[HSE06] HfO2 (hafnium oxide) in No. 31, (100) slab, thickness t = 6.8 Å: EA = 1.66 eV; vs experiment: HfO2 (phase not stated): electron affinity = 2.7 eV
[r²SCAN] Ca2Ni4InSb3 (calcium nickel indium antimonide) in No. 115: unit cell dimension a = 4.340 Å, c = 10.33 Å